DFT results

Crystal & Symmetry & Case & Functional & Remark & Result \\
\hline
Cs$_{2}$CoF$_{6}$ (cesium cobalt fluoride) & Fm-3m & - & DFT-PBEsol & - & net magnetic moment 0.11 μB per atom \\
BaAg$_{2}$VS$_{4}$ (barium silver vanadium sulfide) & I222 & - & DFT-HSE06 & doubtful & calculated band gap 0.72 eV \\
Ca$_{2}$VO$_{4}$ (calcium vanadium oxide) & Fd-3m & - & r2SCAN+D3(BJ)-ATM & - & net magnetic moment 0.14 μB per atom \\
Mo2CuAl & P4/mmm & on the lattice of Ti2CuAl & DFT (LDA) & - & density of states within about 0.2 eV of the Fermi level 0.508 states/eV per atom; mean Fermi velocity 5.211 10⁵ m/s \\